| compound | space group | theory | result |
|---|---|---|---|
| tetragonal spinel LiZnNbO4 | - | DFT (r2SCAN) | u_rms of O along c at 298 K 0.084 Å; u_rms of O perpendicular to c at 298 K 0.084 Å |
| Zn4TeSe2S | I-42m, No. 121 | DFT (r2SCAN) | u_rms of S along c at 298 K 0.093 Å; u_rms of S perpendicular to c at 298 K 0.095 Å |